{"formula": "La3Si2", "sg": "P4/mbm, tetragonal", "lab value": "a = 7.87, c = 4.5 Å", "xc": "RPBE", "lattice constant a [Å]": 7.997, "lattice constant c [Å]": 4.492}
{"formula": "L12 Zr3Al", "lab value": "Young's modulus 135 GPa (L1_2)", "xc": "DFT-LDA", "isotropic shear modulus [GPa]": 60.1, "isotropic Young's modulus [GPa]": 153, "isotropic Poisson's ratio": 0.273, "elastic constant C11 [GPa]": 164, "elastic constant C12 [GPa]": 87.1, "elastic constant C13 [GPa]": 87.1}